Computed values

When Ga replacing Al near the interface of an amorphous Al$_2$O$_3$ layer on amorphous In$_3$GaZn$_2$O$_8$ (site in the amorphous Al$_2$O$_3$ film, 4.4 Å off interface 2, CN = 5 (O)) is calculated with HSE06 hybrid DFT (remark: one site in one model), the net spin moment (charge state 0) is 0.00 μB, the length of the Ga atom's shortest bond, to O (charge state 0) is 1.850 Å and the intrinsic atomic orbital (IAO) charge of the Ga atom (charge state 0) is 1.17 e.
We ran r2SCAN+rVV10 on the band of the O-H stretch of OH bonded to Hf (one mode per cell) at the reacting site before the step O-HfCl2(OH)* + H2O → O-HfCl(OH)2* + HCl (earlier: HfCl4 binds at O-H and loses Cl as HCl, then H2O replaces the grafted group's Cl with OH, releasing HCl) on α-cristobalite SiO2(101) with 4.9 single silanols per nm² (1.6 nm² cell) (remark: not checked against measurements) and found that its infrared intensity (per cell, field normal to the surface) is 23 km/mol.
When interstitial Ru in 4H-SiC in P63mc (net spin 1 μB at charge -1 and 0 μB at charge -2) is calculated with HISS, the mass-weighted displacement ΔQ between the charge states (-1/-2) is 2.99 amu^½ Å and the largest displacement of an atom between the charge states (-1/-2) is 0.32 Å.
When a Ga–Cu defect pair ($\mathrm{Ga_{Zn}}$–$\mathrm{Cu_{Zn}}$) in B4 OZn (charge 0, atom: Ga with 4 O at 1.83 to 1.89 Å, part of the defect) is calculated with r2SCAN meta-GGA, the Bader charge of Ga (ground state) is 1.85 e.
When N replacing O near the interface of an amorphous HfO$_2$ layer on amorphous InGa$_3$Zn$_2$O$_8$ (distance to interface 1 = 6.4 Å, in a-InGa$_3$Zn$_2$O$_8$, nearest neighbors 2 × Ga, 1 × In) is calculated with HSE06 hybrid DFT (remark: one site in one model; this method missed its lab check; includes rebonding), the vertical level above valence band of amorphous InGa3Zn2O8 (charge 0 to -1) is 2.96 eV, the relaxation energy after the vertical transition (charge 0 to -1) is 1.21 eV and the mass-weighted displacement ΔQ between the charge states (0/-1) is 14.8 amu^½ Å.
When Al-site Cu ($\mathrm{Cu_{Al}}$) in ordered Ga$_{0.875}$Al$_{0.125}$As in F$\bar{4}$3m (alloy with an ordered atomic arrangement) is calculated with r2SCAN meta-GGA, the Bader charge of the Cu atom (defect charge 0) is 0.28 e, the Bader charge of the Cu atom (defect charge -1) is 0.26 e and the Bader charge of the Cu atom (defect charge -2) is 0.20 e.
We ran HSE06 on r2SCAN geometries on an O atom (bonded to 1 In and 2 Ga; 3.54 Å from the defect) at an O vacancy holding one H (charge -1; as H on metal; the missing O was bonded to 1 In and 2 Ga; nearest metals Ga at 1.6 Å, In at 1.7 Å, Ga at 2.2 Å, Ga at 3.3 Å and In at 3.4 Å) in a-InGaO (In:Ga = 1:5) (remark: such values missed their lab check; a learned potential made the glass; metals trap two of the electrons, and in HSE06 such forms are almost never as stable as charge +1; includes a lasting rearrangement of the glass) and found that its quadrupole coupling C_Q of ¹⁷O is 5.74 MHz.
When the entrance-channel complex of the gas-phase Al(C$_2$H$_5$)Cl$_2$ + Zn(C$_2$H$_5$)$_2$ → Al(C$_2$H$_5$)$_2$Cl + Zn(C$_2$H$_5$)Cl exchange reaction (spin multiplicity 1) is calculated with r2SCAN-D4//ωB97X-D3(BJ) (remark: not checked against measurements), the enthalpy at 298 K relative to the separated reactants is -28.9 kJ/mol.